Relaxed structures from a DFT study of the aqueous equilibrium [Sn(C6H4O2)(OH)2(H2O)2] ⇌ [Sn(C6H4O2)(OH)3(H2O)]⁻ + H⁺; ligand, in any protonation state: catecholate

They can include metastable forms and fragments. Learned potentials proposed many of the starting structures.

A dissolved species (6 C, 9 H, 6 O and 1 Sn atoms, charge -1, singlet), relaxed in B3LYP-D4 in a continuum of water:
22
pbc="F F F"
Sn -0.652 0.932 1.602
O -1.094 0.736 -0.438
C -0.105 0.107 -1.107
C -0.171 -0.147 -2.481
C 0.882 -0.806 -3.133
C 2.005 -1.217 -2.41
C 2.083 -0.97 -1.03
C 1.041 -0.311 -0.369
O 1.074 -0.053 0.955
H -1.056 0.179 -3.034
H 0.817 -0.996 -4.207
H 2.828 -1.731 -2.913
H 2.956 -1.286 -0.453
O -0.037 0.656 3.515
O 0.048 2.847 1.478
O -2.589 1.306 2.096
O -1.415 -1.345 1.679
H -0.706 0.981 4.136
H -0.044 3.178 0.571
H -3.133 1.398 1.298
H -0.686 -1.968 1.842
H -2.045 -1.491 2.404

A dissolved species (6 C, 7 H, 5 O and 1 Sn atoms, charge -1, singlet), relaxed in B3LYP-D4 in a continuum of water:
19
pbc="F F F"
Sn 1.453 1.208 1.261
O 0.601 -0.715 1.139
C -0.272 -0.816 0.117
C -0.96 -1.996 -0.18
C -1.859 -2.037 -1.257
C -2.072 -0.899 -2.04
C -1.387 0.292 -1.752
C -0.491 0.341 -0.681
O 0.192 1.467 -0.358
H -0.786 -2.88 0.439
H -2.393 -2.965 -1.478
H -2.771 -0.929 -2.879
H -1.542 1.19 -2.355
O 1.954 3.17 1.234
O 0.971 1.39 3.204
O 3.326 0.553 0.925
H 2.145 3.467 0.331
H 0.562 0.57 3.524
H 3.33 -0.411 0.806

A dissolved species (6 C, 11 H, 7 O and 1 Sn atoms, charge -1, singlet), relaxed in B3LYP-D4 in a continuum of water:
25
pbc="F F F"
Sn 0.089 -1.123 -1.802
O -2.266 0.452 0.654
C -1.131 0.492 1.406
C -1.037 1.442 2.43
C 0.102 1.516 3.24
C 1.166 0.635 3.022
C 1.079 -0.317 2.001
C -0.062 -0.418 1.189
O -0.16 -1.38 0.248
H -1.875 2.128 2.579
H 0.154 2.265 4.034
H 2.063 0.686 3.644
H 1.898 -1.018 1.819
O 0.355 1.217 -1.475
O -0.2 -3.125 -2.032
O 2.11 -1.089 -1.474
O -1.912 -0.595 -1.743
O 0.241 -0.725 -3.809
H -0.021 -3.389 -2.947
H 0.563 0.178 -3.955
H 1.021 1.441 -0.802
H 2.566 -0.92 -2.314
H -2.154 -0.023 -2.488
H -2.126 0.007 -0.236
H -0.461 1.662 -1.19

A dissolved species (6 C, 9 H, 6 O and 1 Sn atoms, charge -1, singlet), relaxed in B3LYP-D4 in a continuum of water:
22
pbc="F F F"
Sn -1.426 -1.814 -0.414
O 2.185 -0.763 -0.162
C 1.585 0.451 0.002
C 2.283 1.457 0.679
C 1.721 2.726 0.859
C 0.442 2.995 0.363
C -0.259 1.996 -0.322
C 0.297 0.723 -0.53
O -0.366 -0.21 -1.251
H 3.278 1.226 1.069
H 2.283 3.497 1.392
H -0.011 3.979 0.503
H -1.255 2.191 -0.728
O 0.391 -2.722 -0.334
O -2.446 -1.94 -2.141
O -2.488 -3.431 0.233
O -1.995 -0.73 1.192
H -2.163 -1.233 -2.742
H -1.614 0.163 1.172
H -2.363 -3.568 1.185
H 0.402 -3.496 0.252
H 1.52 -1.497 -0.276

A dissolved species with 12 outer waters (6 C, 33 H, 18 O and 1 Sn atoms, charge -1, singlet), relaxed in B3LYP-D4 in a continuum of water:
58
pbc="F F F"
Sn -0.769 0.132 -0.331
O -1.733 -0.294 -2.146
C -0.854 -0.543 -3.14
C -1.255 -0.801 -4.454
C -0.299 -1.052 -5.449
C 1.063 -1.044 -5.132
C 1.478 -0.788 -3.817
C 0.533 -0.537 -2.818
O 0.887 -0.285 -1.536
H -2.323 -0.804 -4.687
H -0.625 -1.252 -6.473
H 1.81 -1.239 -5.906
H 2.539 -0.78 -3.554
O 0.351 0.213 1.388
O -0.651 2.167 -0.721
O -2.548 0.327 0.657
O -0.866 -2.04 0.05
H 0.45 1.139 1.669
H 0.045 2.349 -1.372
H -3.258 0.543 0.019
H 0.014 -2.48 0.294
H -1.507 -2.229 0.787
O -0.071 3.303 1.657
H -0.296 3.004 0.738
H -0.795 2.915 2.199
O 2.821 -0.827 1.154
H 1.919 -0.428 1.291
H 3.213 -0.254 0.462
O -0.455 -1.238 3.502
H -0.493 -0.663 4.28
H -0.154 -0.657 2.748
O 1.306 -3.377 3.435
H 2.183 -2.944 3.546
H 0.663 -2.637 3.544
O 1.417 -3.165 0.675
H 2.03 -2.394 0.676
H 1.337 -3.375 1.639
O -2.963 3.407 -1.316
H -2.079 2.986 -1.129
H -2.828 3.934 -2.117
O 2.639 2.925 1.23
H 3.005 3.81 1.087
H 1.697 3.076 1.479
O 3.705 -1.921 3.49
H 4.501 -2.447 3.319
H 3.5 -1.477 2.63
O -2.687 -2.024 2.059
H -2.005 -1.802 2.733
H -2.86 -1.153 1.627
O -2.246 1.964 2.806
H -3.027 2.531 2.883
H -2.422 1.387 2.016
O -4.171 0.929 -1.714
H -3.847 1.856 -1.64
H -3.394 0.447 -2.075
O 3.159 1.122 -0.873
H 2.32 0.694 -1.165
H 2.898 1.792 -0.202
